Simulation summary

Compound  Space group  Case  Functional  Remark  Result  measured
ordered LaPd2As1.5P0.5  P-4m2  neutral As antisite on the Pd site (site 2 of 3), 40 atoms per supercell  PBEsol  -  density of states within about 0.4 eV of the Fermi energy 0.359 states/eV per atom  -
Ba2AuP  R-3m  -  PBEsol  -  calculated minimum direct band gap 0.598 eV  -
RuCo2Cu  I-4m2  (1 0 0) facet, 5.3 Å slab  rMS-RPBEl  doubtful: it includes the strain energy of another functional's geometry  surface energy 2.29 J/m2  -
cubic indium sesquioxide  -  substitutional Au on the In site (site 1 of 2), 1 in every 16 substituted  HSE06  doubtful  calculated widest band gap in the vicinity of the Fermi level 1.621 eV  undoped In2O3 (Ia-3): band gap 2.7 eV (300 K, indirect)
Sr3Pd4Sn7  P-1  neutral Sn vacancy (12-fold site), 28-atom cell  r²SCAN  -  mean radial displacement of the defect's first coordination shell (positive outward) -0.027 angstrom; maximum host-atom displacement Δr_max 0.235 angstrom  -
Ruddlesden–Popper Sr3Ti2O7  I4/mmm  substitutional Co on the Ti site, 1 in every 4 substituted  LDA  -  total spin moment per cell 1 μ_B; max. atomic spin moment ms 0.688 μ_B  -
CsScS2  R3m  -  SG4  -  calculated bandgap energy 1.67 eV  -
NaAlP2S6  Fdd2  substitutional Br on the S site (site 2 of 3), 1 in every 24 substituted  HISS  -  calculated widest band gap in the vicinity of the Fermi level 1.799 eV; calculated energy gap between occupied and unoccupied states 1.799 eV; total spin moment per cell 1 μ_B; max. atomic spin moment ms 0.253 μ_B  -
LaY3Au4Ge4  C2/m  -  PET-OMAD-S (machine-learned potential)  -  formation energy -0.89 eV/atom  -
In2VO5  Cmcm  (0 0 1) facet, 15.4 Å slab  HISS  -  magnetic moment 0.12 μ_B/atom  -
Heusler MnCo2Ge  -  substitutional Ga on the Mn site, 1 in every 8 substituted  SevenNet-l3i5 (machine-learned potential)  -  substitution energy 0.53 eV  -
β-strontium orthosilicate  -  substitutional Pd on the Si site, 1 in every 4 substituted  HSE06  -  ⟨d⟩ from the doped site to its 4 NNs 1.937 angstrom; relative change in volume per atom 3.322 %  -
NbPtSi  Pnma  -  PBEsol+DMFT  -  largest persistent d-electron local moment in the paramagnet 0.134 μ_B; maximum equal-time d-shell moment 1.742 μ_B; quasiparticle mass renormalisation 1.098  -
TaSnS2Se2  P-3m1  neutral Ta vacancy defect, 24 atoms per supercell  optB88-vdW  -  density of states within about 0.4 eV of the Fermi energy 0.293 states/eV per atom  -
Au2Cu  I4/mmm  (0 0 1) facet, 16.5 Å slab  r²SCAN  -  density of states within about 0.2 eV of the Fermi energy 0.252 states/eV per atom  -
ordered Sc0.2In0.6Ga0.2N  Imm2  (1 0 0) facet, 3.4 Å slab  r²SCAN+D3(BJ)-ATM  doubtful: the cells may differ in a second way, such as a distortion that only some of them made, so their differences needn't come from the stated change  surface energy 1.25 J/m2  -
Ba2Zr3O8  C2/m  (1 1 0) facet, 11.5 Å slab  HSEsol  -  calculated bandgap energy 5.02 eV  -
Sr2Ni3  Immm  (1 0 0) facet, 8.4 Å slab  r²SCAN  -  mean nearest-neighbour distance 2.574 angstrom; slab thickness between the outermost nuclei 7.128 angstrom; shortest nearest-neighbor distance 2.266 angstrom  -
A15 Ti3Pt  -  substitutional Ge on the Ti site, 1 in every 24 substituted  HSE06  -  density of states within about 0.4 eV of the Fermi energy 0.757 states/eV per atom  -
RbLiSiF6  P312  neutral F self-interstitial, 27 atoms per supercell  HSE06  -  calculated widest band gap in the vicinity of the Fermi level 6.846 eV; calculated energy gap between occupied and unoccupied states 2.600 eV; total spin moment per cell 1 μ_B; max. atomic spin moment ms 0.951 μ_B  -
monoclinic lithium barium phosphate  -  substitutional Si on the P site, 1 in every 6 substituted  PET-OMat-S+D3(BJ) (machine-learned potential)  -  substitution energy 1.17 eV  -
HfNi2As2  P-3m1  (11-20) facet, 3.9 Å slab  MACE-MPA-0 (machine-learned potential)  -  surface energy 1.13 J/m2  -
ZrIr2Pd  P4/mmm  neutral Pd antisite on the Zr site, 32-atom host supercell, chemical potentials taken from the elemental phases  MACE-MPA-0 (machine-learned potential)  -  defect formation energy 3.89 eV  -
PdCuZnAl  P4mm  (1 1 0) facet, 12.9 Å slab  rev-vdW-DF2  doubtful: it includes the strain energy of another functional's geometry  surface energy 1.30 J/m2  -